With DFT (r2SCAN), we obtain for interstitial Cu in amorphous Si4O5N2 (charge state +2, ground-state site in each structural model, averaged over models) (remark: this method missed its lab check; a learned potential made the glass) a distance from Cu to its nearest atom of 1.85 Å.

With hybrid DFT (HSE06), we obtain for a Se atom occupying an O lattice site (Se(O)) in ZnO (charge +1, spin 1/2, about C1 symmetry, nucleus: Zn with 3 O at 1.92 to 1.93 Å and 1 Se at 2.49 Å, 2.49 Å from the atom with the most spin) a quadrupole coupling eQVzz/h of ⁶⁷Zn of 47.6 MHz, a field-gradient asymmetry η of 0.11, a net spin on the atom (in its Voronoi cell) of 0.060 electrons, a net s spin on the atom (in its PAW sphere) of -0.009 electrons, a net p spin on the atom (in its PAW sphere) of 0.010 electrons and a net d spin on the atom (in its PAW sphere) of 0.039 electrons.

With rev-vdW-DF2 with spin-orbit coupling, we obtain for an α-In2Se3 vdW bilayer stacked AcBbA BcCaB with fourfold coordination in the two inner cation planes (biaxially strained by +2%, stacking written from the bottom layer up, anion sites capitalized) (remark: not checked against measurements; a layer's own planes slip at some shifts, so it may keep its form only by symmetry) a mean electrostatic potential at the upper layer's atoms minus the lower's of -0.3 mV.

Calculations on the band of the antisymmetric C-H stretch of CH2 bonded to C and N (the higher in wavenumber of 2 such; one mode per cell) at the reacting site after the step Hf(NEtMe)4 → Hf(NEtMe)3* + NEtMe* on p(2×2) buckled-dimer reconstruction of clean Si(100) (1.2 nm² surface cell) with rev-vdW-DF2 (remark: the product may have lower forms) yield a harmonic wavenumber of 2929 cm-1.

Calculations on oxygen-deficient tetragonal HfO2 (P42/nmc), 3.12% of O sites vacant with no charge compensation (coherent with the polar phase's (111) plane at +2% biaxial strain, in its own energetically preferred orientation, Hf32O62 simulation cell) with r²SCAN+rVV10 (remark: not checked against measurements; the tetragonal cell is distorted, and is tetragonal only on average) yield a shortest edge of the pseudocubic cell of 5.055 Å, a middle edge of the pseudocubic cell of 5.077 Å and a longest edge of the pseudocubic cell of 5.206 Å.

Calculations on the reaction MoCpN(CO)* → MoCp(CO)* + N* on Mo(110) with harmonic transition-state theory on r²SCAN+rVV10//rev-vdW-DF2 (remark: the same calculation in rev-vdW-DF2 missed its lab check on barriers; close to its periodic image, so may depend on the cell's size) yield a log10 of the backward rate constant in s⁻¹ (300 °C, per site at unit coverages) of 9.2.

With DFT (r2SCAN), we obtain for wurtzite-type Al0.67Sc0.33N with gallium substituted on 16.7% of the cation sites (biaxially strained (0%) (0001) film, single Al24Sc16Ga8N48 SQS, coherent polarization reversal through the layered hexagonal phase) (remark: the same calculation in r2SCAN+rVV10 missed its lab check; real films switch at far lower fields) an intrinsic coercive field from the path's steepest slope (forward) of 23.8 MV/cm and an intrinsic coercive field from the path's steepest slope (backward) of 23.9 MV/cm.

Calculations on the dissociation of adsorbed Al(CH3)2F into adsorbed Al(CH3)2 and F on the Al/Ni-terminated NiAl(110) surface with optB88-vdW//rev-vdW-DF2 (remark: this method puts whole depositions too far uphill) yield a reaction energy (each species adsorbed separately) of 0.62 eV.

Calculations on C on Al's site next to C on O's site in alpha-Al2O3 [R-3c] (charge -3, atom: C with 1 C at 1.25 Å and 1 Al at 2.06 Å, part of the defect) with HSE06 ΔSCF on r²SCAN geometries (remark: such values missed their lab check) yield a core-level C 1s binding-energy shift (relative to C on Al's site at charge +1) of -9.54 eV.

Calculations on the gas-phase dissociative ionization e⁻ + SnH(OMe) → Sn(OMe)⁺ + H + 2 e⁻ with PBE0-D3(BJ)//ωB97X-D3(BJ) (remark: not checked against measurements) yield a thermochemical threshold energy at 0 K of 9.03 eV.

Calculations on e + RuH2(PF3)4 → H + RuH(PF3)4+ + 2e (dissociative ionization, gas phase) with B2GP-PLYP-D3(BJ)//ωB97X-D3(BJ) (remark: not checked against measurements) yield a thermochemical threshold energy at 0 K of 10.47 eV.

Calculations on a Ga atom (bonded to 5 O; 3.83 Å from the defect) at an O vacancy holding two H (charge 0; as two H on metals; the missing O was bonded to 1 In, 1 Ga and 2 Zn; nearest metals In at 1.9 Å, Ga at 2.0 Å, Zn at 2.1 Å, Zn at 2.2 Å and Zn at 3.6 Å) in amorphous In-Ga-Zn oxide (In:Ga:Zn = 2:1:1) with LAK on r²SCAN geometries (remark: such values missed their lab check; a learned potential made the glass) yield a quadrupole coupling C_Q of ⁷¹Ga of -14.7 MHz.

Calculations on gaseous V(SH) (name: (sulfanyl)vanadium) with CCSD(T)//ωB97X-D3(BJ) (remark: not checked against measurements) yield a vertical ionization energy of 7.03 eV, an adiabatic ionization energy of 6.99 eV and an adiabatic electron affinity of 1.12 eV.

Calculations on the gas-phase dissociative electron attachment e⁻ + GeCl3(dmp) → GeCl3 + dmp⁻ (dmp: 3-dimethylaminopropyl) with r²SCAN-D4//ωB97X-D3(BJ) (remark: not checked against measurements) yield a thermochemical threshold energy at 0 K of 3.20 eV.

Calculations on the reaction Mo(Cp)* → Mo* + (Cp)* on Si-terminated Mo3Si(110) with RPBE//rev-vdW-DF2 (remark: this method puts whole depositions too far uphill) yield a reaction energy (each species adsorbed separately) of 2.23 eV.

With harmonic transition-state theory on optB88-vdW//rev-vdW-DF2, we obtain for the decomposition of adsorbed Mo(HCl)(NH)Cl3 to adsorbed Mo(NH)Cl3 and HCl over the Mo/N-terminated (001) surface of β-Mo2N (remark: the same calculation in rev-vdW-DF2 missed its lab check on barriers; only an estimate, as no saddle converged) a log10 of the forward rate constant in s⁻¹ (200 °C) of 9.0, a log10 of the forward rate constant in s⁻¹ (300 °C) of 9.7 and a log10 of the forward rate constant in s⁻¹ (400 °C) of 10.1.

Calculations on the etch step (*O)3SiF + HCl(g) + H2O(g) → (*O)2SiClF + *OH + H2O(g) (HCl breaking the Si-O back bond, with H2O as the proton's relay) on α-cristobalite SiO2(101) with 4.9 single silanols per nm² (1.63 nm² cell) with HSE06-D3(BJ)//r²SCAN+rVV10 (remark: r2SCAN+rVV10 missed its lab check on barriers) yield a transition-state energy (relative to the separated reactants) of 0.57 eV and a reverse barrier (from the adsorbed products) of 0.30 eV.

Calculations on Ti-substituted Pca2₁ Hf0.5Zr0.5O2, 18.8% of cation sites (stress-free, Hf13Zr13Ti6O64 SQS supercell, one configuration) with r²SCAN+rVV10 yield a mean static permittivity (at fixed strain) of 30.3, a static permittivity along the long axis a (at fixed strain) of 24.0, a static permittivity along b (at fixed strain) of 33.7 and a static permittivity along the polar axis c (at fixed strain) of 33.2.

Calculations on a freestanding 1.23-nm-thick (111)-oriented thin film of CoSi2 [Fm-3m] (12 atomic layers, Si termination top and bottom, bulk-truncated d12(Si–Co) = 0.77 Å, ordered N adatoms (8.2 nm⁻²) on the top face only) with DFT (r2SCAN) (remark: this method missed its lab check on elements' work functions; the adsorbed layer is unstable against desorbing as molecules) yield a work function (mean of the top and bottom faces) of 5.39 eV.

With RPBE//rev-vdW-DF2, we obtain for bromine transfer from adsorbed SiBr3Cl to the Si-terminated TiSi(210) surface (b < c < a setting) to form adsorbed SiBr2Cl (remark: the saddle is mainly another motion than the bond's breaking; the reactant is unbound in this method, so this means little) an activation barrier from the adsorbed reactant of 0.27 eV.

Calculations on Rh_3 cluster on the clean TiN(100) surface (not reacted with the substrate) with RPBE (remark: the same calculation in r2SCAN+rVV10 missed its lab check) yield an energy of the heaped or upright form less the flat-lying form of 0.40 eV.

With transition-state theory on rev-vdW-DF2 with r²SCAN+rVV10's prefactor, we obtain for a single Cu adatom on uncoated GaAs(110) (remark: the same calculation in r2SCAN+rVV10 missed its lab check on barriers; the adatom is metastable, as it's lower once it enters or rearranges the surface) a rate per path of hopping in the easiest direction (25 °C) of 9.2e+10 s⁻¹.

Calculations on La3Ga [Pm-3m] (r2SCAN structure) with LAK + Boltzmann transport with a constant relaxation time (remark: the same calculation in r2SCAN missed its lab check on Hall coefficients for a constant mean free path; the lattice has imaginary phonons at 295 K in one or more functionals) yield an ordinary weak-field Hall coefficient at 295 K (negative if electron-like) of -1.36 ×10⁻¹⁰ m³/C.

Calculations on polar orthorhombic (Pca21) HfO2 with Si on 3.12% of the cation sites and uncompensated vacancies on 3.12% of the O sites (stress-free, one quasi-random Hf31SiO62 cell, uniform polarization reversal with the polar and spacer layers swapping roles) with DFT (LDA) (remark: the same calculation in r2SCAN+rVV10 missed its lab check; real films switch at far lower fields) yield an intrinsic coercive field from the path's steepest slope (forward) of 19.7 MV/cm and an intrinsic coercive field from the path's steepest slope (backward) of 9.7 MV/cm.